formula & space group & case & theory & remark & result \\
\hline
monoclinic zirconia & P2$_1$/c, no. 14 & Ag replacing Zr, lowest-energy structure taken separately for each charge & DD-r2SCAN & the supercell may bias an open shell's anisotropy; not checked against measurements & biaxial strain coefficient of the formation energy ((001) plane, tensile strain positive) in charge state -2, Fermi energy at the valence-band maximum -221 meV/%; strain derivative of the defect formation energy under uniaxial tension along [100], charge state -2, Fermi level at the VBM -84 meV/% \\
cleavage of bromine from surface-bound SiBrI$_2$, with SiI$_2$ and Br both staying adsorbed, on TaSi$_2$(10-12) terminated by silicon & - & - & rev-vdW-DF2 & this method missed its lab check & energy barrier for the surface reaction from the adsorbed initial state 0.26 eV \\
adsorption layer of CO on the (210) facet of HfSi (silicon termination, cell edges b < c < a) & - & slab area 1.07 × 10⁻¹⁴ cm² per cell & rev-vdW-DF2 & - & Φ(θ = 0.9 nm⁻²) 4.67 eV; q$_{Bader}$ per adsorbate (average, 0.9 nm⁻²) -0.93 e; Φ(θ = 3.7 nm⁻²) 5.26 eV; q$_{Bader}$ per adsorbate (average, 3.7 nm⁻²) -0.92 e; Φ(θ = 5.6 nm⁻²) 5.34 eV; q$_{Bader}$ per adsorbate (average, 5.6 nm⁻²) -0.32 e \\
interstitial O at the metastable form of the coincidence interface of RuAl(110) with O-terminated α-quartz SiO2(0001) & - & interfacial solute density of one atom per 1.26 nm², 10:6 surface cells in coincidence at 0°, SiO$_2$ side strained by 1.1% and -1% & RPBE & the same calculation in r2SCAN missed its lab check; an idealized interface, with no sites tried inside the SiO2; the partner has distorted; the clean interface may be only metastable; the host has moments that may be an artifact; the interface was relaxed in a higher electronic state; the conductor would break within itself first; the fracture surfaces are metastable; the bare oxygen-rich face may have a lower form & change in ideal work of separation per segregant atom, Rice-Wang thermodynamic model, segregant on the RuAl fracture surface (negative if embrittling) -1.10 eV \\